Relaxed structures from a DFT study of Si on Sb's site at the Ga core of the 30° Shockley partial in GaSb (F-43m)

They can include metastable forms and reference structures, such as a clean host or a free molecule. Learned potentials proposed many of the starting structures, and made any amorphous part.

The defect in the dipole's cell (Ga288Sb287Si, charge -1), relaxed in r2SCAN:
576
Lattice="23.1983 -21.2788 1.0439 21.9976 21.2788 -0.9209 0 0 17.3492" pbc="T T T"
Sb 13.517 10.184 -0.388
Ga 31.093 11.038 -0.294
Sb 18.61 6.639 -0.197
Sb 26.151 6.623 -0.156
Ga 21.124 7.511 -0.161
Ga 28.657 7.494 -0.2
Sb 28.601 10.147 -0.224
Sb 21.093 10.167 -0.175
Ga 23.602 11.043 -0.169
Ga 16.045 11.058 -0.248
Sb 16.071 13.722 -0.218
Ga 26.1 14.582 -0.163
Sb 23.715 3.086 -0.076
Ga 18.675 3.985 -0.125
Ga 26.211 3.971 -0.1
Sb 23.598 13.7 -0.132
Ga 18.596 14.598 -0.143
Sb 26.123 17.24 -0.084
Sb 18.659 17.256 -0.054
Ga 21.182 18.154 -0.026
Sb 14.019 -0.483 0.15
Ga 16.462 0.45 0.059
Ga 23.831 0.433 0.053
Ga 14.036 -3.148 0.306
Ga 29.065 -3.089 0.264
Sb 31.691 -7.498 0.434
Sb 34.226 -3.87 0.434
Ga 11.612 -6.836 0.505
Ga 34.209 -6.556 0.535
Sb 11.629 -4.22 0.51
Sb 9.085 -7.603 0.647
Ga 6.612 -3.136 0.773
Ga 36.771 -3.02 0.93
Sb 6.651 -0.455 0.934
Ga 4.215 0.479 1.046
Sb 44.596 -0.458 1.181
Ga 42.119 0.449 1.246
Sb 4.566 3.122 1.305
Sb 36.923 -0.374 1.405
Ga 7.121 3.99 1.375
Sb 7.178 6.652 1.479
Ga 37.298 4.073 1.62
Sb 37.31 6.707 1.702
Ga 9.715 7.504 1.691
Sb 12.361 3.046 1.831
Sb 32.351 10.151 1.839
Ga 12.256 11.103 1.753
Sb 34.811 3.262 1.862
Ga 14.868 3.978 1.949
Sb 14.814 6.638 1.863
Sb 17.314 10.179 1.935
Sb 10.368 -0.676 2.004
Ga 29.958 3.992 2.022
Sb 22.382 6.625 2.016
Sb 29.94 6.644 1.952
Ga 17.333 7.519 1.956
Ga 24.888 7.5 2.009
Ga 32.471 7.494 1.983
Sb 24.851 10.154 1.996
Ga 27.354 11.027 1.956
Ga 19.833 11.053 1.99
Sb 19.844 13.712 2.029
Sb 27.338 13.681 1.986
Ga 22.356 14.594 2.048
Sb 32.522 -0.423 2.135
Sb 19.945 3.092 2.068
Sb 27.474 3.091 2.07
Ga 22.448 3.971 2.079
Sb 22.404 17.252 2.136
Ga 24.912 18.149 2.113
Sb 25.135 -0.452 2.212
Ga 20.097 0.443 2.243
Ga 27.627 0.44 2.171
Ga 22.76 -17.266 2.349
Sb 17.61 -0.45 2.289
Ga 12.736 0.438 2.262
Sb 20.257 -18.165 2.382
Sb 22.826 -14.61 2.43
Ga 25.336 -13.725 2.441
Ga 22.824 -6.642 2.44
Sb 22.769 -3.987 2.371
Ga 17.752 -3.105 2.396
Ga 25.271 -3.103 2.375
Ga 17.809 -13.715 2.505
Sb 17.842 -11.064 2.524
Sb 25.364 -11.066 2.473
Ga 20.338 -10.181 2.474
Ga 27.879 -10.184 2.519
Sb 20.324 -7.527 2.457
Sb 27.875 -7.524 2.493
Ga 15.31 -6.668 2.539
Sb 15.272 -4.011 2.483
Sb 30.354 -3.972 2.477
Ga 32.862 -3.039 2.529
Ga 30.391 -6.632 2.575
Ga 10.339 -3.266 2.616
Sb 32.941 -11.094 2.685
Ga 12.841 -10.233 2.678
Sb 12.835 -7.588 2.697
Sb 35.477 -7.496 2.74
Ga 34.802 0.742 2.662
Ga 7.833 -6.722 2.828
Sb 7.845 -4.077 2.887
Ga 38.01 -6.645 2.982
Ga 8.113 0.452 2.994
Sb 38.062 -3.983 3.07
Ga 40.613 -3.121 3.167
Sb 3.051 -0.46 3.22
Ga 0.577 0.455 3.286
Sb 40.882 -0.467 3.399
Ga 38.416 0.41 3.5
Sb 8.432 3.069 3.53
Sb 38.525 3.098 3.732
Ga 10.999 3.887 3.923
Sb 10.995 6.578 3.893
Ga 35.889 7.483 3.857
Ga 33.625 4.376 3.987
Si 33.59 6.757 3.97
Ga 13.517 7.505 4.005
Sb 13.518 10.184 3.951
Ga 31.117 11.042 4.019
Sb 18.603 6.632 4.142
Ga 28.656 7.498 4.114
Sb 28.615 10.155 4.108
Ga 16.042 11.065 4.091
Sb 16.061 13.732 4.123
Sb 16.153 3.092 4.162
Sb 31.256 3.127 4.159
Ga 18.668 3.975 4.216
Ga 26.21 3.97 4.231
Sb 26.153 6.625 4.174
Ga 21.117 7.508 4.177
Sb 21.092 10.165 4.161
Ga 23.602 11.045 4.167
Sb 23.609 13.704 4.203
Ga 18.587 14.599 4.201
Ga 26.115 14.589 4.172
Sb 26.161 17.251 4.249
Ga 31.289 0.448 4.312
Sb 23.717 3.087 4.257
Sb 18.64 17.257 4.296
Ga 21.16 18.152 4.318
Sb 21.394 -0.452 4.397
Sb 28.82 -0.44 4.393
Ga 16.294 0.446 4.428
Ga 23.88 0.437 4.373
Sb 23.996 -18.16 4.51
Ga 26.518 -17.261 4.526
Ga 21.505 -3.105 4.529
Sb 13.793 -0.477 4.544
Ga 19.009 -17.27 4.569
Sb 19.07 -14.613 4.644
Sb 26.591 -14.603 4.614
Ga 21.57 -13.726 4.607
Sb 21.592 -11.068 4.639
Ga 24.098 -10.183 4.637
Sb 24.086 -7.526 4.619
Ga 19.064 -6.655 4.627
Ga 26.596 -6.645 4.646
Sb 19.014 -3.999 4.562
Sb 26.546 -3.989 4.567
Ga 14.009 -3.127 4.646
Ga 29.053 -3.086 4.608
Ga 29.115 -13.722 4.68
Sb 29.154 -11.058 4.703
Ga 16.573 -10.208 4.702
Sb 16.573 -7.552 4.691
Sb 14.1 -11.144 4.796
Ga 31.68 -10.173 4.825
Sb 31.697 -7.496 4.769
Ga 11.549 -6.657 4.848
Sb 34.245 -3.871 4.768
Ga 34.218 -6.556 4.868
Sb 11.524 -3.984 4.862
Sb 9.077 -7.586 4.979
Ga 6.673 -3.147 5.104
Ga 36.814 -3.065 5.245
Sb 6.918 -0.479 5.211
Ga 34.894 0.734 5.171
Ga 4.418 0.452 5.337
Sb 44.508 -0.457 5.553
Ga 42.03 0.451 5.632
Sb 4.594 3.111 5.632
Sb 37.173 -0.446 5.686
Ga 7.136 3.982 5.694
Sb 7.19 6.647 5.803
Ga 37.327 4.076 5.92
Sb 34.848 3.239 6.035
Sb 37.322 6.71 5.954
Ga 9.722 7.503 6.022
Ga 32.472 7.499 5.981
Ga 12.256 11.105 6.09
Sb 12.322 3.028 6.189
Sb 14.8 6.622 6.206
Sb 32.352 10.153 6.167
Ga 14.848 3.954 6.294
Ga 29.949 3.999 6.289
Sb 29.946 6.651 6.259
Ga 17.324 7.509 6.294
Ga 24.889 7.499 6.339
Sb 17.311 10.171 6.268
Sb 24.851 10.153 6.33
Ga 19.831 11.047 6.326
Ga 27.354 11.023 6.284
Sb 27.332 13.676 6.329
Sb 32.752 -0.364 6.413
Sb 19.951 3.093 6.403
Sb 27.467 3.093 6.406
Ga 22.452 3.972 6.415
Sb 22.384 6.625 6.351
Sb 19.848 13.705 6.361
Ga 22.36 14.593 6.379
Ga 24.922 18.155 6.436
Ga 20.124 0.443 6.538
Ga 27.578 0.442 6.55
Sb 22.414 17.251 6.461
Sb 17.644 -0.456 6.559
Sb 25.099 -0.454 6.577
Sb 20.241 -18.163 6.723
Ga 22.749 -17.265 6.691
Sb 22.765 -3.989 6.713
Ga 17.754 -3.109 6.719
Ga 25.267 -3.105 6.715
Sb 22.819 -14.608 6.769
Ga 17.819 -13.711 6.818
Ga 25.33 -13.717 6.781
Sb 25.365 -11.058 6.81
Ga 20.34 -10.18 6.813
Sb 20.321 -7.526 6.799
Sb 27.886 -7.513 6.829
Ga 22.821 -6.643 6.781
Sb 15.275 -4.016 6.801
Sb 30.378 -3.95 6.807
Ga 12.568 0.421 6.763
Sb 17.845 -11.061 6.859
Ga 12.841 -10.236 6.946
Ga 27.882 -10.175 6.859
Ga 15.316 -6.672 6.859
Ga 30.405 -6.615 6.908
Ga 32.892 -2.999 6.851
Sb 32.943 -11.095 7.021
Sb 12.838 -7.594 6.957
Sb 35.472 -7.495 7.081
Ga 10.309 -3.262 7.141
Ga 7.827 -6.733 7.17
Ga 38.003 -6.642 7.333
Sb 7.82 -4.091 7.261
Sb 38.044 -3.978 7.437
Ga 40.589 -3.111 7.518
Sb 3.107 -0.452 7.48
Ga 7.939 0.478 7.5
Ga 0.631 0.456 7.562
Sb 10.291 -0.669 7.754
Sb 40.764 -0.448 7.795
Ga 38.276 0.49 7.938
Sb 8.393 3.091 7.887
Sb 38.501 3.147 8.08
Sb 10.984 6.585 8.235
Sb 33.608 6.675 8.249
Ga 36.099 7.546 8.168
Ga 10.976 3.898 8.273
Ga 33.653 4.023 8.282
Ga 13.51 7.506 8.343
Sb 13.517 10.184 8.287
Ga 31.095 11.036 8.336
Ga 28.66 7.493 8.427
Sb 28.604 10.146 8.443
Ga 16.045 11.057 8.426
Sb 16.172 3.089 8.497
Sb 31.183 3.13 8.475
Ga 18.675 3.985 8.549
Sb 18.61 6.639 8.478
Sb 26.153 6.624 8.505
Ga 21.123 7.511 8.513
Sb 21.092 10.167 8.499
Ga 23.602 11.043 8.503
Sb 16.071 13.722 8.455
Sb 23.598 13.701 8.542
Ga 18.596 14.597 8.531
Ga 26.1 14.583 8.509
Ga 31.408 0.49 8.553
Sb 23.715 3.086 8.597
Ga 26.21 3.972 8.567
Sb 26.123 17.24 8.591
Sb 18.66 17.255 8.619
Ga 21.183 18.154 8.648
Sb 21.341 -0.45 8.747
Sb 28.915 -0.441 8.689
Ga 16.462 0.45 8.733
Ga 23.831 0.433 8.726
Sb 24.008 -18.16 8.837
Sb 14.019 -0.483 8.824
Ga 19.008 -17.267 8.914
Ga 26.528 -17.263 8.851
Sb 26.596 -14.606 8.941
Ga 21.563 -13.726 8.944
Sb 19.002 -3.99 8.901
Sb 26.554 -3.983 8.901
Ga 21.495 -3.102 8.867
Ga 29.065 -3.089 8.938
Sb 19.06 -14.61 8.975
Ga 29.123 -13.733 9.01
Sb 21.595 -11.068 8.976
Sb 29.155 -11.066 9.037
Ga 16.581 -10.193 9.037
Ga 24.101 -10.181 8.976
Sb 16.563 -7.539 9.03
Sb 24.093 -7.524 8.955
Ga 19.056 -6.646 8.966
Ga 26.603 -6.64 8.981
Ga 14.036 -3.148 8.979
Sb 14.088 -11.077 9.123
Sb 31.691 -7.499 9.107
Sb 34.227 -3.872 9.107
Ga 31.679 -10.177 9.161
Ga 11.612 -6.836 9.173
Ga 34.21 -6.557 9.209
Sb 11.629 -4.22 9.183
Sb 9.086 -7.604 9.308
Ga 6.612 -3.135 9.448
Ga 36.774 -3.031 9.604
Sb 6.651 -0.455 9.61
Ga 4.215 0.479 9.721
Sb 44.597 -0.458 9.856
Ga 42.12 0.448 9.919
Sb 4.565 3.122 9.98
Sb 36.933 -0.387 10.078
Ga 7.121 3.99 10.05
Sb 7.177 6.652 10.154
Ga 37.313 4.056 10.295
Sb 37.345 6.694 10.328
Ga 9.714 7.503 10.366
Ga 32.377 7.552 10.447
Ga 12.256 11.101 10.428
Sb 12.361 3.046 10.506
Sb 34.827 3.223 10.492
Sb 14.814 6.638 10.538
Sb 32.345 10.193 10.495
Ga 14.868 3.978 10.624
Sb 29.897 6.634 10.606
Ga 17.334 7.519 10.632
Sb 17.314 10.179 10.609
Ga 27.354 11.028 10.62
Sb 10.368 -0.677 10.68
Sb 19.946 3.093 10.742
Sb 27.47 3.09 10.74
Ga 29.958 3.979 10.674
Sb 22.386 6.625 10.689
Ga 24.894 7.5 10.675
Sb 24.852 10.154 10.668
Ga 19.833 11.053 10.665
Sb 19.844 13.712 10.704
Sb 27.339 13.681 10.658
Ga 22.356 14.594 10.722
Sb 32.519 -0.431 10.806
Ga 27.626 0.437 10.843
Ga 22.45 3.972 10.753
Sb 22.404 17.252 10.811
Ga 24.912 18.149 10.788
Sb 25.133 -0.452 10.886
Ga 12.736 0.437 10.937
Ga 20.098 0.444 10.917
Ga 22.761 -17.266 11.022
Sb 22.769 -3.987 11.045
Ga 25.272 -3.104 11.048
Sb 17.611 -0.449 10.963
Sb 20.259 -18.165 11.054
Sb 22.824 -14.61 11.101
Ga 25.335 -13.726 11.114
Sb 25.364 -11.067 11.147
Ga 20.343 -10.179 11.147
Sb 20.325 -7.525 11.13
Ga 22.826 -6.641 11.114
Ga 17.753 -3.104 11.07
Ga 17.838 -13.713 11.167
Sb 17.847 -11.062 11.194
Ga 27.879 -10.185 11.194
Sb 27.875 -7.526 11.167
Ga 15.312 -6.666 11.21
Ga 30.39 -6.635 11.249
Sb 15.272 -4.01 11.157
Sb 30.352 -3.976 11.151
Ga 32.862 -3.046 11.204
Ga 12.853 -10.232 11.329
Ga 10.339 -3.268 11.29
Ga 34.809 0.713 11.335
Sb 32.94 -11.095 11.36
Sb 12.835 -7.587 11.367
Sb 35.477 -7.498 11.414
Ga 7.836 -6.729 11.495
Sb 7.846 -4.082 11.56
Ga 38.011 -6.65 11.657
Sb 38.065 -3.989 11.745
Ga 8.112 0.451 11.669
Ga 40.615 -3.125 11.842
Sb 3.051 -0.46 11.895
Ga 0.577 0.455 11.96
Sb 40.889 -0.47 12.074
Ga 38.421 0.397 12.176
Sb 8.432 3.068 12.205
Sb 38.536 3.087 12.407
Ga 36.11 7.552 12.522
Ga 10.999 3.886 12.598
Sb 10.995 6.577 12.568
Sb 13.518 10.183 12.626
Ga 33.633 4.171 12.66
Sb 33.587 6.778 12.652
Ga 13.516 7.504 12.679
Ga 31.104 11.043 12.693
Sb 16.153 3.092 12.836
Sb 31.212 3.094 12.833
Sb 18.606 6.632 12.817
Sb 26.152 6.624 12.846
Ga 28.65 7.51 12.785
Sb 21.094 10.165 12.835
Sb 28.606 10.162 12.783
Ga 23.604 11.045 12.841
Ga 16.042 11.064 12.766
Sb 16.061 13.731 12.799
Ga 26.116 14.588 12.846
Sb 23.719 3.088 12.932
Ga 18.669 3.976 12.891
Ga 26.213 3.969 12.906
Ga 21.122 7.508 12.851
Sb 23.61 13.704 12.877
Ga 18.587 14.598 12.876
Sb 26.161 17.249 12.924
Ga 23.882 0.437 13.048
Ga 31.28 0.415 12.987
Sb 18.64 17.256 12.972
Ga 21.16 18.152 12.994
Sb 28.809 -0.452 13.068
Sb 21.395 -0.449 13.071
Ga 16.294 0.446 13.102
Sb 23.996 -18.16 13.185
Ga 19.018 -17.272 13.244
Ga 26.517 -17.261 13.201
Sb 19.017 -3.993 13.236
Sb 26.543 -3.994 13.241
Ga 21.508 -3.102 13.204
Sb 13.793 -0.477 13.219
Sb 19.076 -14.615 13.318
Sb 26.589 -14.604 13.289
Ga 21.575 -13.726 13.282
Sb 21.593 -11.068 13.314
Ga 24.099 -10.184 13.312
Sb 24.085 -7.528 13.293
Ga 19.072 -6.647 13.301
Ga 26.595 -6.649 13.321
Ga 14.01 -3.128 13.321
Ga 29.049 -3.096 13.283
Ga 29.114 -13.723 13.355
Sb 29.153 -11.059 13.377
Ga 16.601 -10.187 13.376
Sb 16.581 -7.536 13.365
Sb 31.696 -7.498 13.444
Sb 34.246 -3.875 13.443
Sb 14.116 -11.092 13.47
Ga 31.679 -10.175 13.5
Ga 11.551 -6.66 13.523
Ga 34.218 -6.56 13.543
Sb 11.525 -3.987 13.536
Sb 9.077 -7.585 13.652
Ga 6.675 -3.153 13.779
Ga 34.9 0.707 13.847
Ga 36.817 -3.074 13.919
Sb 6.918 -0.482 13.886
Ga 4.418 0.45 14.012
Sb 44.51 -0.458 14.228
Ga 42.031 0.45 14.309
Sb 4.594 3.11 14.306
Sb 37.183 -0.458 14.363
Ga 7.136 3.982 14.368
Sb 7.189 6.647 14.478
Ga 37.342 4.06 14.593
Sb 37.356 6.697 14.673
Ga 9.721 7.503 14.697
Sb 34.872 3.201 14.755
Ga 12.256 11.104 14.765
Sb 12.322 3.027 14.863
Sb 14.801 6.622 14.88
Ga 32.369 7.564 14.878
Sb 17.311 10.171 14.943
Sb 32.343 10.202 14.862
Ga 14.848 3.954 14.969
Ga 29.949 3.983 14.986
Sb 22.389 6.625 15.027
Sb 29.89 6.638 14.954
Ga 17.325 7.509 14.969
Ga 24.896 7.498 15.019
Sb 24.85 10.152 15.006
Ga 19.832 11.046 15.001
Ga 27.352 11.024 14.967
Sb 19.848 13.705 15.036
Sb 27.333 13.675 15.005
Sb 32.748 -0.372 15.09
Sb 19.952 3.094 15.078
Sb 27.463 3.09 15.084
Ga 22.454 3.972 15.091
Ga 22.361 14.592 15.054
Sb 22.414 17.251 15.136
Ga 24.922 18.154 15.111
Sb 17.645 -0.454 15.234
Ga 20.125 0.444 15.213
Ga 27.576 0.437 15.227
Sb 25.098 -0.456 15.253
Sb 20.243 -18.163 15.401
Ga 22.75 -17.265 15.366
Sb 22.817 -14.608 15.447
Sb 22.765 -3.989 15.388
Ga 17.755 -3.108 15.394
Ga 25.266 -3.107 15.39
Ga 12.569 0.421 15.438
Ga 17.847 -13.71 15.503
Ga 25.329 -13.717 15.457
Sb 17.848 -11.059 15.538
Sb 25.364 -11.059 15.485
Ga 20.344 -10.178 15.489
Ga 27.882 -10.177 15.534
Sb 20.323 -7.525 15.475
Sb 27.884 -7.515 15.504
Ga 15.319 -6.669 15.537
Ga 22.823 -6.643 15.457
Sb 15.276 -4.014 15.477
Sb 30.376 -3.953 15.483
Ga 32.89 -3.007 15.526
Ga 12.853 -10.234 15.644
Sb 12.839 -7.591 15.635
Ga 30.404 -6.618 15.583
Sb 32.942 -11.095 15.696
Sb 35.472 -7.495 15.757
Ga 10.309 -3.264 15.816
Ga 7.83 -6.74 15.851
Sb 7.822 -4.096 15.937
Ga 38.002 -6.643 16.009
Sb 38.043 -3.979 16.115
Ga 40.588 -3.111 16.194
Sb 3.107 -0.453 16.155
Ga 0.631 0.456 16.238
Ga 7.94 0.477 16.174
Sb 10.291 -0.67 16.427
Sb 40.764 -0.448 16.471
Ga 38.277 0.49 16.618
Sb 8.393 3.091 16.561
Sb 38.503 3.147 16.764
Ga 10.977 3.898 16.947
Sb 10.985 6.585 16.91
Ga 36.099 7.545 16.871
Ga 33.654 4.024 16.985
Sb 33.61 6.677 17.028
Ga 13.51 7.506 17.017
Ga 31.408 0.489 17.233
Sb 16.172 3.089 17.172
Sb 31.184 3.13 17.168
Sb 21.341 -0.45 17.423
Sb 28.915 -0.441 17.366
Sb 24.008 -18.16 17.513
Ga 26.529 -17.263 17.525
Ga 21.495 -3.103 17.543
Ga 19.009 -17.266 17.591
Sb 26.596 -14.606 17.616
Ga 21.563 -13.726 17.626
Sb 24.093 -7.524 17.63
Ga 19.055 -6.646 17.642
Sb 19.002 -3.99 17.576
Sb 26.554 -3.984 17.577
Sb 19.06 -14.609 17.67
Ga 29.122 -13.733 17.685
Sb 21.595 -11.068 17.653
Sb 29.155 -11.066 17.712
Ga 16.581 -10.194 17.717
Ga 24.101 -10.181 17.652
Sb 16.563 -7.539 17.708
Ga 26.603 -6.64 17.656
Sb 14.088 -11.077 17.817
Ga 31.679 -10.176 17.836
